DFT results

| Crystal | Symmetry | Functional | Incompressibility [GPa] | lab value |
|---|---|---|---|---|
| Zr₂Ni₆Cu intermetallic | C2/m, monoclinic | r²SCAN | 190 | - |
| tetragonal dimolybdenum nitride | - | r²SCAN+rVV10 | 325 | Mo2N (phase not stated): bulk modulus 301 GPa |
| CsNaSe (cesium sodium selenide) | P4/nmm, tetragonal | r²SCAN | 20 | - |
| MnFe₃Si₄ (manganese iron silicide) | R3, rhombohedral | GGA-PBEsol | 238 | - |